| formula | symmetry | functional | magnetic moment [μB per atom] |
|---|---|---|---|
| Zn4GaAl3 | R-3m | DFT (r2SCAN) | 0.00 |